Compound	Case	Method	Remark	Standard Gibbs energy change at 25 °C [kJ/mol]
the aqueous conversion of [La(OH)4(H2O)]⁻ (distorted trigonal bipyramidal, singlet) to [La(OH)4]⁻ (tetrahedral, singlet)	balanced by liquid water	LC-ωPBE-D3(BJ)/SMD//B3LYP-D4 with no outer waters	not checked against measurements	-2.7
the aqueous conversion of [Bi(NO3)(H2O)7]²⁺ (square antiprismatic, singlet, ligand bound by 1 O) to [Bi(NO3)(H2O)6]²⁺ (dodecahedral, singlet, ligand bound by 2 O)	balanced by liquid water; ligand, in any protonation state: nitrate	ωB97M-V/SMD//B3LYP-D4 with no outer waters	not checked against measurements	-5.1
aqueous conversion of [TaO(C6H4NO2)(OH)2(H2O)] (distorted octahedral, singlet, ligand bound by 1 carboxyl O and 1 ring N) to [Ta(C6H4NO2)(OH)4] (octahedral, singlet, ligand bound by 1 carboxyl O and 1 ring N)	balanced by liquid water; ligand, in any protonation state: picolinate	r²SCAN-D4/SMD//B3LYP-D4 with no outer waters	not checked against measurements	-10.6
the aqueous conversion of [MoO2(C9H6NO)(OH)(H2O)] (distorted octahedral, singlet, ligand bound by 1 phenolic O and 1 ring N) to [MoO2(C9H6NO)(OH)] (trigonal bipyramidal, singlet, ligand bound by 1 phenolic O and 1 ring N)	balanced by liquid water; ligand, in any protonation state: 8-hydroxyquinolinate	PBE0-D3(BJ)/SMD//B3LYP-D4 with no outer waters	not checked against measurements	-2.5